Simulation summary

revTPSS gives WZr$_{3}$Ge$_{3}$Si$_{5}$ (#3) a N(E) within ~0.4 eV of E$_{F}$ of 0.283 states/eV per atom.

PW91 gives tungsten hemicarbide (#60) a N(E) within ~0.4 eV of E$_{F}$ of 0.486 states/eV per atom.

DFT-LDA predicts that lautite (CuAsS) (Pnma) (-1% biaxial strain in the (010) plane) has a N(E) within ~0.4 eV of E$_{F}$ of 0.117 states/eV per atom, an energy relative to the unstrained structure of 1.880 meV atom⁻¹ and a direction-averaged in-plane stress σ$_{ip}$ (positive for tension) of -1.411 GPa.

DFT (PBEsol) gives monoclinic Ta4Co6RhCu (Cm) (at 1.5 gigapascals) a N(E) within ~0.4 eV of E$_{F}$ of 1.266 states/eV per atom, a spin polarisation in the vicinity of the Fermi level of -7.82 % and a maximum site-projected spin moment of 0.865 Bohr magnetons.